Calculated properties

optB88-vdW predicts that a substitutional antimony impurity at the germanium site (SbGe) in GeSi$_{5}$ [P$\bar{1}$, triclinic] (1 in 4) has a substitutional energy of 1.19 eV.
DFT-PBE gives a substitutional antimony impurity at the tungsten site (SbW) in WMoS$_{4}$ [P$\bar{6}$m2, hexagonal] (1 in 4) (remark: doubtful: it includes the strain energy of another functional's geometry) a substitutional energy of 5.85 eV.
PBE+D3(BJ) predicts that Cl substituting for Se (site 3 of 6) in Pt4SSe6Te [P3m1] (1 in 24) has a substitutional energy of 0.44 eV.
PET-OMat-S (machine-learned potential) predicts that Ga substituting for Ge (site 4 of 5) in Ge5Si3 [P3m1] (1 in 45) has a substitutional energy of 0.23 eV.
SevenNet-l3i5 (machine-learned potential) gives a substitutional manganese impurity at the cadmium site (MnCd) in zinc-blende cadmium(II) telluride [F$\bar{4}$3m, cubic] (1 in 16) a substitutional energy of 0.65 eV.
DFT-PBEsol predicts that N substituting for C (next to 1 Si) in Pt2Si3C3Sn2 [P3m1] (1 in 12) has a substitutional energy of -2.74 eV.
PBE+D3(BJ) predicts that Sb substituting for Ge in thortveitite-type In2Ge2O7 [C2/m] (1 in 6) (remark: doubtful: it includes the strain energy of another functional's geometry) has a substitutional energy of 2.69 eV.
DFT-PBEsol gives a substitutional oxygen impurity at the nitrogen site (ON) in γ-trigermanium tetranitride [Fd$\bar{3}$m, cubic] (1 in 16) a substitutional energy of -1.21 eV.
DFT-PBE gives a substitutional tin impurity at the aluminum site (SnAl) (site 2 of 3) in Al$_{3}$GaO$_{6}$ [R3, rhombohedral] (1 in 12) a substitutional energy of 6.57 eV.
DFT-PBEsol gives a substitutional lead impurity at the gallium site (PbGa) in Hf$_{2}$GaSb$_{3}$ [P$\bar{4}$m2, tetragonal] (1 in 4) a substitutional energy of 1.30 eV.
MACE-MPA-0 (machine-learned potential) predicts that a substitutional manganese impurity at the nickel site (MnNi) (site 5 of 5) in Pt$_{3}$Ni$_{5}$Si$_{8}$ [Pm, monoclinic] (1 in 10) has a substitutional energy of 0.28 eV.
DFT-PBEsol predicts that a substitutional silver impurity at the rhenium site (AgRe) in Re$_{2}$C [P6$_{3}$/mmc, hexagonal] (1 in 16) has a substitutional energy of 4.46 eV.
DFT-r2SCAN gives Sn substituting for Sb in Al2AsSb [R3m] (1 in 7) a substitutional energy of 1.42 eV.
DFT-PBEsol predicts that a substitutional tellurium impurity at the arsenic site (TeAs) in Hg$_{2}$AsI [R3m, rhombohedral] (1 in 7) has a substitutional energy of -0.08 eV.
vdW-DF-C09 predicts that the point defect Ga_V in hexagonal VWS4 [P-6m2] (on 1 of 4 sublattice sites) (remark: doubtful: it includes the strain energy of another functional's geometry) has a substitutional energy of 3.83 eV.
WC predicts that Sn substituting for Ga (site 2 of 3) in In2Ga3PAs4 [Cm] (1 in 9) (remark: doubtful: it includes the strain energy of another functional's geometry) has a substitutional energy of 0.82 eV.
DFT-PBEsol predicts that Pt substituting for Ni in Co2NiAl [I4/mmm] (1 in 8) has a substitutional energy of -0.31 eV.
PBE+D3(BJ) gives a substitutional cadmium impurity at the gallium site (CdGa) in InGaSe$_{2}$ [P$\bar{6}$m2, hexagonal] (1 in 8) a substitutional energy of 0.76 eV.
SCAN predicts that a substitutional antimony impurity at the silicon site (SbSi) (site 1 of 3) in GeSi$_{9}$ [I$\bar{4}$, tetragonal] (1 in 27) (remark: doubtful: it includes the strain energy of another functional's geometry) has a substitutional energy of 1.19 eV.
DFT (LDA) gives a substitutional lead impurity at the mercury site (PbHg) in Mg$_{2}$Hg [Pnma, orthorhombic] (1 in 8) (remark: doubtful: it includes the strain energy of another functional's geometry) a substitutional energy of 1.11 eV.
MACE-MPA-0 (machine-learned potential) gives a substitutional iron impurity at the indium site (FeIn) in indium monoantimonide-I (1 in 16) a substitutional energy of 1.73 eV.
DFT-r2SCAN gives W substituting for Ti in B2 TiRu [Pm-3m] (1 in 16) (remark: doubtful) a substitutional energy of 2.02 eV.
rev-vdW-DF2 gives a substitutional zirconium impurity at the titanium site (ZrTi) in Hf$_{3}$TiN$_{4}$ [Pm$\bar{3}$m, cubic] (1 in 4) (remark: doubtful: it includes the strain energy of another functional's geometry) a substitutional energy of -0.09 eV.
DFT-r2SCAN gives a substitutional antimony impurity at the sulfur site (SbS) (next to 1 Be and 3 Zn) in Mg$_{2}$BeZn$_{2}$S$_{5}$ [R3m, rhombohedral] (1 in 20) (remark: doubtful: it includes the strain energy of another functional's geometry) a substitutional energy of 3.75 eV.
PET-OMat-S (machine-learned potential) gives a substitutional zinc impurity at the aluminum site (ZnAl) (site 3 of 5) in NiCuAl$_{5}$ [R3m, rhombohedral] (1 in 20) a substitutional energy of 0.06 eV.
rVV10 predicts that a substitutional scandium impurity at the molybdenum site (ScMo) in W$_{3}$MoS$_{8}$ [P$\bar{6}$m2, hexagonal] (1 in 4) (remark: doubtful) has a substitutional energy of 0.35 eV.
DFT-PBE predicts that a substitutional scandium impurity at the calcium site (ScCa) in orthorhombic calcium dihydride (1 in 8) has a substitutional energy of 0.89 eV.
DFT-PBE predicts that a substitutional silicon impurity at the antimony site (SiSb) in In$_{4}$SbP$_{3}$ [P$\bar{4}$3m, cubic] (1 in 4) (remark: doubtful: it includes the strain energy of another functional's geometry) has a substitutional energy of 0.97 eV.
DFT-PBE predicts that a substitutional gold impurity at the manganese site (AuMn) in NiAs-type manganese monoselenide (1 in 18) has a substitutional energy of 1.61 eV.
DFT-PBEsol gives a substitutional magnesium impurity at the sodium site (MgNa) in Na$_{2}$Ti$_{2}$Sb$_{2}$O [I4/mmm, tetragonal] (1 in 10) a substitutional energy of 0.35 eV.
MACE-MPA-0 (machine-learned potential) gives a substitutional molybdenum impurity at the tantalum site (MoTa) in AgTaS$_{3}$ [Cmcm, orthorhombic] (1 in 6) a substitutional energy of 1.63 eV.
DFT-r2SCAN predicts that a substitutional indium impurity at the yttrium site (InY) in thortveitite-type YPS (1 in 8) has a substitutional energy of 5.60 eV.